Computed values

Calculations on cubic Ga3InSb4 (P-43m) with PET-MAD-S 1.6 (machine-learned potential) yield a bulk modulus of 46 GPa. Calculations on tetragonal NiAl (P4/mmm) with MACE-MPA-0 (machine-learned potential) yield a bulk modulus of 171 GPa. In the lab, NiAl (Pm-3m) shows a bulk modulus of 166 GPa. With PET-OMat-S (machine-learned potential), we obtain for TiMoCo2Si2 (Pmc21) a bulk modulus of 208 GPa. With SevenNet-0 (machine-learned potential), we obtain for monoclinic Ag4GeCS6 (Cm) a bulk modulus of 11 GPa. Calculations on MgBiSbO6 (P42nm) with DFT-r2SCAN yield a bulk modulus of 162 GPa. With PET-MAD-S 1.6+D3(BJ) (machine-learned potential), we obtain for In4Ga2Se5S (Cm) a bulk modulus of 31 GPa. Calculations on Ca4SiBr4 (P-43m) with PET-OMAD-S (machine-learned potential) yield a bulk modulus of 28 GPa. With DFT-PBE, we obtain for orthorhombic Al2In3As2Sb3 (Imm2) a bulk modulus of 46 GPa. Calculations on cubic In4P3Sb (P-43m) with DFT-r2SCAN yield a bulk modulus of 61 GPa. With PET-OMat-S (machine-learned potential), we obtain for Rb2MnHgF6 (Fm-3m) a bulk modulus of 52 GPa. Calculations on zinc-blende GaAs (F-43m) with DFT-PBE (remark: doubtful: the k-mesh, or the interpolation on it, may be too coarse) yield a bulk modulus of 52 GPa. Measurements on it find a bulk modulus of 76.9 GPa. Calculations on W3PdGe2Si3 (Fmm2) with PET-MAD-S 1.6 (machine-learned potential) yield a bulk modulus of 200 GPa. With PET-OMat-S (machine-learned potential), we obtain for trigonal W2MoTa3N6 (P3) a bulk modulus of 336 GPa. With DFT-PBE, we obtain for orthorhombic Ga2Ag2ZrSr (Imm2) a bulk modulus of 65 GPa. Calculations on vacancy-ordered double perovskite SnCs2I6 with PET-OMAD-S (machine-learned potential) yield a bulk modulus of 11 GPa. Calculations on Al3InN4 (P-43m) with PET-OMat-S (machine-learned potential) yield a bulk modulus of 172 GPa.